We ran SevenNet-l3i5 (machine-learned potential) on cubic FeLiCs₂Cl₆ (space group Fm3̄m, cubic) (remark: not the ground state) and found that its shear modulus (Hill average) is 9.35 GPa, its Young's modulus (Hill average) is 24.93 GPa, its elastic constant C11 is 31.10 GPa, its elastic constant C12 is 21.83 GPa, its elastic constant C44 is 14.91 GPa and its Poisson's ratio (Hill average) is 0.333. We ran PET-MAD-S 1.6 (machine-learned potential) on orthorhombic Nb₂ZrTi₃GeSi₂ (space group Amm2, orthorhombic) and found that its shear modulus (Hill average) is 81.16 GPa, its Young's modulus (Hill average) is 205.8 GPa, its Poisson's ratio (Hill average) is 0.268, its longitudinal speed of sound in a polycrystal is 6.476 km/s, its transverse speed of sound in a polycrystal is 3.646 km/s and its elastic Debye temperature is 473.4 K. We ran MACE-MPA-0 (machine-learned potential) on Zn2AlBiO6 (space group R3) and found that its shear modulus (Hill average) is 71.95 GPa, its Young's modulus (Hill average) is 189.7 GPa, its elastic constant C11 is 295.7 GPa, its elastic constant C12 is 136.7 GPa, its elastic constant C13 is 113.8 GPa and its elastic constant C33 is 253.1 GPa. We ran DFT-r2SCAN on LaHfBiO6 (space group P312) and found that its shear modulus (Hill average) is 50.67 GPa, its Young's modulus (Hill average) is 134.2 GPa, its elastic constant C11 is 232.9 GPa, its elastic constant C12 is 121.9 GPa and its elastic constant C13 is 90.73 GPa.